Simulation summary

We ran transition-state theory on r2SCAN+rVV10 on the reaction Si-CH3 + H2S → Si-SH + CH4 of one molecule with one Si-CH3 bond in hydrogenated a-SiC containing 42 atom % H (Si40C44H60 supercell) (at one typical 1.86 Å bond of the attacked SiC4 unit, leaving-group C attached to 3 H and 1 Si, its other bonds at 107°, 113° and 114° to this one) (remark: not checked against measurements; the glass is a bond-switching model; may be several orders of magnitude too high; the highest of 2 saddles; no tunnelling or back reaction) and found that its log10 of the rate constant in s⁻¹ from the pre-reaction complex at 25 °C is -31.8 and its base-10 logarithm of the per-bond reaction rate in s⁻¹ under equilibrium with the gas phase (p = 1 bar, T = 25 °C) is -40.8.
When the reaction Si-C + CH3OH → Si-OCH3 + H-C of one molecule with one Si-C bond in organosilicate glass (SiCOH) with 25% of its bridges as Si-CH2-Si (Si32C16O48H32 model) (for one 1.86 Å Si–C bond selected for low transition-state energy, attacked Si coordinated by 3 O and 1 C, leaving C by 2 H and 2 Si, at 108°, 111° and 114° to the breaking bond) is calculated with transition-state theory on r2SCAN+rVV10 (remark: not checked against measurements; the glass is a bond-switching model; may be several orders of magnitude too high; no tunnelling or back reaction), the log10 of the rate constant in s⁻¹ from the pre-reaction complex at 25 °C is -17.6 and the base-10 logarithm of the per-bond reaction rate in s⁻¹ under equilibrium with the gas phase (p = 1 bar, T = 25 °C) is -19.0.
We ran transition-state theory on r2SCAN+rVV10 on the reaction Ge-Ge + H2 → Ge-H + H-Ge of one molecule with one Ge-Ge bond in amorphous GeSe (at one 2.72 Å bond picked as typical, with the attacked Ge bonded to 2 Se and 1 Ge, and the leaving Ge to 2 Se and 2 Ge at angles of 114°, 115° and 127° to the bond) (remark: not checked against measurements; a learned potential made the glass; may be several orders of magnitude too high; no tunnelling or back reaction) and found that its log10 of the rate constant in s⁻¹ from the pre-reaction complex at 25 °C is -6.4 and its base-10 logarithm of the per-bond reaction rate in s⁻¹ under equilibrium with the gas phase (p = 1 bar, T = 25 °C) is -12.9.
When inward diffusion of N at the Al-terminated NiAl(100) surface (1.5 N atoms/nm², from its most stable site up to 2.15 Å deep to that 2.15 to 4.3 Å deep) is calculated with rev-vdW-DF2 + harmonic transition-state theory (remark: not checked against measurements; run without spin, though it may be magnetic), the log₁₀ rate constant (s⁻¹) at 200 °C is 2.1, the log₁₀ rate constant (s⁻¹) at 300 °C is 4.0 and the log₁₀ rate constant (s⁻¹) at 400 °C is 5.4.
We ran BEEF-vdW + harmonic transition-state theory on rescaled rev-vdW-DF2 geometries and vibrations on F penetration into stepped Ir(211) (most weakly bound atom of a 9.6 atoms/nm² F adlayer (7 per cell), the rest remaining adsorbed, from its most stable subsurface site within 2.15 Å of the surface to its most stable site at a depth of 2.15–4.3 Å) (remark: not checked against measurements; metastable, as a structure with a displaced host atom lies over 1 eV lower; a lower minimum on the outer side makes the barrier from there higher; the saddle leads to a state with a displaced host atom) and found that its log₁₀ rate constant (s⁻¹) at 200 °C is 5.5, its log₁₀ rate constant (s⁻¹) at 300 °C is 6.8 and its log₁₀ rate constant (s⁻¹) at 400 °C is 7.8.
When inward diffusion of N at the Si-terminated ZrSi2(021) surface (axes c < a < b, the most weakly bound atom of an adsorbed layer of 9.8 N atoms/nm² (6 per cell), with the others left on the surface, from its most stable site up to 2.58 Å deep to that 2.58 to 5.16 Å deep) is calculated with rev-vdW-DF2 + harmonic transition-state theory (remark: not checked against measurements; the layer reconstructs the surface, and other reconstructions may be lower; metastable, as a structure with one of the layer's atoms under the surface lies lower), the log₁₀ rate constant (s⁻¹) at 200 °C is -10.5, the log₁₀ rate constant (s⁻¹) at 300 °C is -6.4 and the log₁₀ rate constant (s⁻¹) at 400 °C is -3.5.
We ran BEEF-vdW + harmonic transition-state theory on rescaled rev-vdW-DF2 geometries and vibrations on C diffusion toward the bulk at the Ru(10-11) surface (1.5 carbon atoms nm⁻², surface to subsurface (depth ≤ 2.15 Å), most stable site in each region) (remark: the same calculation in rev-vdW-DF2 missed its lab check) and found that its log₁₀ rate constant (s⁻¹) at 200 °C is -3.7, its log₁₀ rate constant (s⁻¹) at 300 °C is -0.8 and its log₁₀ rate constant (s⁻¹) at 400 °C is 1.3.
When the reaction Al-O + H2 → Al-H + H-O of one molecule with one Al-O bond in amorphous phase of HfAl2O5 (local geometry of one site picked for a low-energy final state: 1.73 Å bond from the attacked Al (4 O ligands) to the leaving O (bound to 3 Al, angles to the bond 116° and 125°)) is calculated with transition-state theory on r2SCAN+rVV10 (remark: not checked against measurements; a learned potential made the glass; may be several orders of magnitude too high; the search is unsure in glasses with a metal; the attacked bond doesn't fully break; no tunnelling or back reaction), the log10 of the rate constant in s⁻¹ from the pre-reaction complex at 25 °C is -3.1 and the base-10 logarithm of the per-bond reaction rate in s⁻¹ under equilibrium with the gas phase (p = 1 bar, T = 25 °C) is -18.8.
When inward diffusion of H at the W(100) surface (1.2 H atoms/nm², from its most stable site on the surface to that up to 2.15 Å deep, no tunneling) is calculated with BEEF-vdW + harmonic transition-state theory on rescaled rev-vdW-DF2 geometries and vibrations (remark: the same calculation in rev-vdW-DF2 missed its lab check), the log₁₀ rate constant (s⁻¹) at 200 °C is -6.1, the log₁₀ rate constant (s⁻¹) at 300 °C is -2.7 and the log₁₀ rate constant (s⁻¹) at 400 °C is -0.3.
When inward transport of O at the Si-terminated C49-TiSi2(021) surface (axes a < c < b, 1.2 O atoms/nm², from its most stable site up to 2.37 Å deep to that 2.37 to 4.73 Å deep) is calculated with BEEF-vdW + harmonic transition-state theory on rescaled rev-vdW-DF2 geometries and vibrations (remark: not checked against measurements; the real surface would probably be partly covered by its own adatoms; metastable, as a structure with a displaced host atom lies lower), the log₁₀ rate constant (s⁻¹) at 200 °C is 1.5, the log₁₀ rate constant (s⁻¹) at 300 °C is 3.5 and the log₁₀ rate constant (s⁻¹) at 400 °C is 4.9.
When C out-diffusion at the Si-terminated MnP-type RhSi(011) surface (b < a < c setting, C coverage 1.3 nm⁻², lowest-energy site ≤ 2.15 Å deep → lowest-energy surface site) is calculated with r2SCAN+rVV10 + harmonic transition-state theory on rescaled rev-vdW-DF2 geometries and vibrations (remark: not checked against measurements; a lower route may have been missed), the log₁₀ rate constant (s⁻¹) at 200 °C is 6.9, the log₁₀ rate constant (s⁻¹) at 300 °C is 8.0 and the log₁₀ rate constant (s⁻¹) at 400 °C is 8.8.
We ran transition-state theory on r2SCAN+rVV10 on the reaction Si-O + H2 → Si-H + H-O of one molecule with one Si-O bond in amorphous Al2SiO5 (at one 1.57 Å bond picked for a low transition state, with the attacked Si bonded to 4 O, and the leaving O to 1 Si and 1 Al at an angle of 121° to the bond) (remark: not checked against measurements; a learned potential made the glass; other bonds change too; may be several orders of magnitude too high; the search is unsure in glasses with a metal; the attacked bond doesn't fully break; no tunnelling or back reaction) and found that its log10 of the rate constant in s⁻¹ from the pre-reaction complex at 25 °C is -14.0 and its base-10 logarithm of the per-bond reaction rate in s⁻¹ under equilibrium with the gas phase (p = 1 bar, T = 25 °C) is -23.2.
When inward transport of atomic sulfur at the CoSi2 (111) facet terminated by silicon (2.0 sulfur atoms nm⁻², surface to subsurface (depth ≤ 2.58 Å), most stable site in each region) is calculated with r2SCAN+rVV10 + harmonic transition-state theory on rescaled rev-vdW-DF2 geometries and vibrations (remark: not checked against measurements; the thin clean slab is slightly more stable with its upper planes slid; a lower route may have been missed; the saddle leads to a state with a displaced host atom), the log₁₀ rate constant (s⁻¹) at 200 °C is -41.3, the log₁₀ rate constant (s⁻¹) at 300 °C is -31.9 and the log₁₀ rate constant (s⁻¹) at 400 °C is -25.4.
We ran transition-state theory on r2SCAN+rVV10 on the reaction Si-O + HF → Si-F + H-O of one molecule with one Si-O bond in amorphous La2Si2O7 (at one 1.64 Å bond picked for a low product, with the attacked Si bonded to 4 O, and the leaving O to 1 Si and 2 La at angles of 96° and 108° to the bond) (remark: not checked against measurements; a learned potential made the glass; other bonds change too; may be several orders of magnitude too high; the search is unsure in glasses with a metal; the highest of 2 saddles; includes the molecule's move from another atom, where it may react more easily; rough, as the saddle's unstable mode wasn't resolved; a higher saddle may lie on the way; no tunnelling or back reaction) and found that its log10 of the rate constant in s⁻¹ from the pre-reaction complex at 25 °C is -7.0.
We ran r2SCAN+rVV10 + harmonic transition-state theory on rescaled rev-vdW-DF2 geometries and vibrations on outward H diffusion at Pd(111) (15.1 H nm⁻² adsorbed layer with 9 atoms per cell, most weakly bound atom from its lowest-energy site at depth 2.15 to 4.3 Å to its lowest-energy site at depth 0 to 2.15 Å, other atoms of the layer left on the surface, tunneling excluded) (remark: not checked against measurements) and found that its log₁₀ rate constant (s⁻¹) at 200 °C is 9.7, its log₁₀ rate constant (s⁻¹) at 300 °C is 10.1 and its log₁₀ rate constant (s⁻¹) at 400 °C is 10.4.
We ran r2SCAN+rVV10 + harmonic transition-state theory on rescaled rev-vdW-DF2 geometries and vibrations on outward migration of atomic hydrogen at the silicon-terminated (011) surface of PtSi (axes b < a < c, the most weakly bound atom of an adsorbed layer of 10.1 H atoms/nm² (8 per cell), with the others left on the surface, from its most stable site up to 2.37 Å deep to that on the surface, no tunneling) (remark: not checked against measurements) and found that its log₁₀ rate constant (s⁻¹) at 200 °C is 9.4, its log₁₀ rate constant (s⁻¹) at 300 °C is 10.0 and its log₁₀ rate constant (s⁻¹) at 400 °C is 10.4.
We ran r2SCAN+rVV10 + harmonic transition-state theory on rescaled rev-vdW-DF2 geometries and vibrations on P penetration into stepped Rh(211) (1.4 phosphorus atoms per square nanometre, from its most stable site on the surface to its most stable site 2.15 to 4.3 Å down) (remark: not checked against measurements; the slab may have a lower magnetic state; a lower route may have been missed) and found that its log₁₀ rate constant (s⁻¹) at 200 °C is -32.3, its log₁₀ rate constant (s⁻¹) at 300 °C is -24.5 and its log₁₀ rate constant (s⁻¹) at 400 °C is -19.0.
When O out-diffusion at the Si/Ti-terminated TiSi(210) surface (axes b < c < a, 1.0 O atoms/nm², from its most stable site up to 2.15 Å deep to that on the surface) is calculated with r2SCAN+rVV10 + harmonic transition-state theory on rescaled rev-vdW-DF2 geometries and vibrations (remark: not checked against measurements; a host atom moved far off its site), the log₁₀ rate constant (s⁻¹) at 200 °C is 6.2, the log₁₀ rate constant (s⁻¹) at 300 °C is 7.3 and the log₁₀ rate constant (s⁻¹) at 400 °C is 8.1.
We ran transition-state theory on r2SCAN+rVV10 on the reaction Si-H + HBr → Si-Br + H2 of one molecule with one Si-H bond in hydrogenated amorphous silicon, with 10% H (modelled as H12Si108) (at one 1.49 Å bond picked for a low transition state, with the attacked Si bonded to H at 1.49, Si at 2.37, Si at 2.42 and Si at 2.48 Å, and the leaving H to 1 Si) (remark: not checked against measurements; a learned potential made the glass; other bonds change too; may be several orders of magnitude too high; the highest of 3 saddles; a higher saddle may lie on the way; the gap nearly closes, so one determinant may be unreliable; no tunnelling or back reaction) and found that its log10 of the rate constant in s⁻¹ from the pre-reaction complex at 25 °C is 7.0.
When N diffusion toward the bulk at the Ti(0001) surface (1.9 nitrogen atoms nm⁻², surface to subsurface (depth ≤ 2.15 Å), most stable site in each region) is calculated with r2SCAN+rVV10 + harmonic transition-state theory on rescaled rev-vdW-DF2 geometries and vibrations (remark: the same calculation in rev-vdW-DF2 missed its lab check; magnetic, but relaxed without spin), the log₁₀ rate constant (s⁻¹) at 200 °C is 6.0, the log₁₀ rate constant (s⁻¹) at 300 °C is 7.2 and the log₁₀ rate constant (s⁻¹) at 400 °C is 8.1.
When S penetration into stepped Mo(321) (1.8 sulfur atoms per square nanometre, from its most stable site on the surface to its most stable site 2.15 to 4.3 Å down) is calculated with rev-vdW-DF2 + harmonic transition-state theory (remark: not checked against measurements; rough, as the saddle is mainly a motion of other atoms; the saddle leads to a state with a displaced host atom), the log₁₀ rate constant (s⁻¹) at 200 °C is -57.6, the log₁₀ rate constant (s⁻¹) at 300 °C is -45.4 and the log₁₀ rate constant (s⁻¹) at 400 °C is -36.8.
When inward transport of atomic hydrogen at the Mo3Si (110) facet terminated by silicon (inward hop of the weakest-bound adsorbed H (10.3 nm⁻², 7/cell) from its most stable surface site to the most stable site ≤2.15 Å under the surface, other adatoms remaining on top, no tunneling) is calculated with r2SCAN+rVV10 + harmonic transition-state theory on rescaled rev-vdW-DF2 geometries and vibrations (remark: not checked against measurements; a lower route may have been missed), the log₁₀ rate constant (s⁻¹) at 200 °C is 1.2, the log₁₀ rate constant (s⁻¹) at 300 °C is 3.2 and the log₁₀ rate constant (s⁻¹) at 400 °C is 4.7.
When H migration toward the surface in the Mo/Si-terminated tetragonal MoSi2(110) slab (weakest-bound adatom at 9.3 H/nm² coverage (5 per cell), other adatoms staying on the surface, most stable site within 2.15 Å below the surface → most stable surface site, tunneling neglected) is calculated with RPBE + harmonic transition-state theory on rescaled rev-vdW-DF2 geometries and vibrations (remark: not checked against measurements), the log₁₀ rate constant (s⁻¹) at 200 °C is 11.1, the log₁₀ rate constant (s⁻¹) at 300 °C is 11.5 and the log₁₀ rate constant (s⁻¹) at 400 °C is 11.8.
When outward diffusion of F at the Si-terminated tetragonal WSi2(112) surface (the most weakly bound atom of an adsorbed layer of 4.8 F atoms/nm² (4 per cell), with the others left on the surface, from its most stable site 2.15 to 4.3 Å deep to that up to 2.15 Å deep) is calculated with BEEF-vdW + harmonic transition-state theory on rescaled rev-vdW-DF2 geometries and vibrations (remark: not checked against measurements; metastable, as a structure with a displaced host atom lies lower), the log₁₀ rate constant (s⁻¹) at 200 °C is 2.3, the log₁₀ rate constant (s⁻¹) at 300 °C is 4.2 and the log₁₀ rate constant (s⁻¹) at 400 °C is 5.5.